Computed values

According to PET-MAD-S 1.6 (machine-learned potential), CaZn2PBi (Pmmm) (remark: without LO-TO splitting) has a maximum zone-center phonon frequency (no LO-TO splitting) of 291 1/cm.
At the GFN1-xTB (tight binding) level, SnSi5C6 (P3m1) (at 4.5 GPa) shows a volume of 11.3 Å^3/atom.
According to RPBE, orthorhombic InYZn (Imma) has an electronic density of states near the Fermi level (within about 0.2 eV) of 0.815 states/eV per atom.
According to PET-MAD-S 1.6 (machine-learned potential), Ti4TaW3C4 (Cm) (+1% biaxial strain in the (001) plane) has a volume of 12.9 Å^3/atom.